First-principles data

GGA-PBEsol run on RuIr7 (Fm-3m), Ni substituting for Ir (next to 12 Ir), 1 in 28 finished: DOS within ~0.4 eV of EF = 0.963 states/eV per atom
GGA-PBEsol run on AlGa₃Zr₃ (C2/m) finished: ΘD (elastic) = 421.1 K